| formula | symmetry | case | theory | max. long-lived d moment (PM state) [μ_B] | largest unscreened (instantaneous) d-shell local moment [μ_B] | quasiparticle mass renormalisation |
|---|---|---|---|---|---|---|
| Rh5Au | P4/mmm, No. 123 | same cell size and shape as Rh5Ni | PBEsol+DMFT | 0.142 | 1.310 | 1.202 |